Calculated properties

## Zr2Ti3NbN6 in Pm, neutral Zr vacancy (site 2 of 2), 24-atom cell, from the pure elements
r2SCAN+SOC results
remark: doubtful: it includes the strain energy of another functional's geometry
formation energy: 3.01 eV

## SnGe6Se2S3Te2 in Imm2, orthorhombic
PET-OMat-S (machine-learned potential) results
formation energy: -0.18 eV per atom